Simulation summary

Q: What does DFT (r2SCAN) give for vacancy-assisted potassium migration in cubic ScAl [Pm3̄m, No. 221] (on Sc's site, paired with a vacancy of Sc)?
A: The QTAIM (Bader) net atomic charge of K at the saddle point is 0.53 e, the transition-state potassium magnetic moment is 0 μB, the relaxation volume ΔV_rel at the transition state is 14.5 Å³, the minimum K-Al distance at the transition state is 3.00 angstrom and the minimum K-Sc distance at the transition state is 3.13 angstrom.